DFT results

crystal	symmetry	case	theory	remark	result
Ti2Al2Hf2C5	R-3m	B atom occupying a C lattice site (BC) (5-fold site), on 1 of 15 sublattice sites	GGA-PBEsol	-	ΔE_sub 1.71 eV
CaBi2O6	P-31m	Y atom occupying a Ca lattice site (YCa), on 1 of 6 sublattice sites	r²SCAN	-	computed widest DOS gap near the Fermi level EF 1.492 eV; computed electronic gap between occupied and empty levels 0.000 eV
Mg2Rh5NiB2	P4/mbm	-	PBEsol+DMFT	-	long-time d-shell moment in the paramagnet (maximum over sites) 0.737 μ_B; largest instantaneous d-electron local moment 1.172 μ_B
TiPtS3Te	P3m1	As substituting for S (site 3 of 3), 8.33% As	HSE06+D3(BJ)	-	mean density of states in a window of roughly ±0.4 eV centred on EF 0.321 states/eV per atom
PdAu4Ag3(100) surface	I4/mmm	10.1 Å thick	HSE12s	-	work function Φ 4.67 eV
GaAl6P2As5	Imm2	neutral vacant As site (VAs) (site 1 of 5), 28-atom cell, chemical potentials of the pure elements	HSE	doubtful: it includes the strain energy of another functional's geometry	formation energy E_f 4.19 eV
rock-salt calcium telluride	Fm-3m	-	GGA-PBEsol	-	longitudinal acoustic velocity (polycrystalline average) 4.088 km/s; polycrystalline shear wave velocity 2.386 km/s; θD from the mean sound velocity 250.2 K
HfZrTaS6	-	sheet	BEEF-vdW	-	mean density of states in a window of roughly ±0.4 eV centred on EF 0.400 states/eV per atom
Zr2B	C2/m	-	SevenNet-l3i5 (machine-learned potential)	-	polycrystalline shear modulus in the Voigt-Reuss-Hill approximation 51.07 GPa; isotropic Young's modulus in the Voigt–Reuss–Hill (VRH) scheme 134.4 GPa; Poisson's ratio (Voigt–Reuss–Hill average) 0.317; longitudinal acoustic velocity (polycrystalline average) 5.525 km/s; polycrystalline shear wave velocity 2.863 km/s; θD from the mean sound velocity 369.8 K
MoNi8(100) surface	I4/mmm	14.9 Å thick	r²SCAN	doubtful: it includes the strain energy of another functional's geometry	E_surf 2.61 J/m²
Y3Co	Pnma	(001) surface, 6.2 Å film	GGA-PBEsol	-	E_surf 1.15 J/m²
Ga3Al3N4As2	P3m1	neutral Ga vacancy (next to 4 N), 36-atom cell, from the pure elements	r²SCAN+SOC	-	formation energy E_f 0.92 eV